Computed values

compound; space group; theory; result
monoclinic YMg11Au; C2/m, no. 12; r2SCAN; C46 -0.5 GPa
monoclinic CuAl; C2/m, no. 12; r2SCAN; "C44 56.6 GPa; C55 50.5 GPa; C66 78.0 GPa; C15 -12.1 GPa; C25 7.7 GPa; C35 -1.4 GPa"
monoclinic Sn(BF4)2; C2/m, no. 12; r²SCAN+rVV10; "C11 62.2 GPa; C12 20.8 GPa; C13 49.2 GPa; C22 70.4 GPa; C23 28.4 GPa; C33 115 GPa"
monoclinic YPd3Zn9; C2/m, no. 12; r2SCAN; C46 0.3 GPa